DFT results

| Formula | Space group | System | Method | Remark | Result |
|---|---|---|---|---|---|
| CaTi2O4 | Cmcm | Pb substituting for Ti, 1 in 12 | HSEsol | doubtful: the cell isn't fully relaxed | mean density of states in a window of roughly ±0.4 eV centred on E_F 0.064 states/eV per atom |
| tetragonal MgNi₃ | P4̄m2, tetragonal | - | r2SCAN | - | mean density of states in a window of roughly ±0.4 eV centred on E_F 1.088 states/eV per atom |
| CoPt2Ni2 | R3m | - | SOGGA | - | mean density of states in a window of roughly ±0.4 eV centred on E_F 1.364 states/eV per atom; spin polarization near E_F -56.33 %; maximum site-projected spin moment 1.884 μ_B |
| tetragonal CaP₂Ru₂ | I4/mmm, tetragonal | neutral Ca monovacancy, 25-atom cell | HSE06 | - | mean density of states in a window of roughly ±0.4 eV centred on E_F 0.270 states/eV per atom |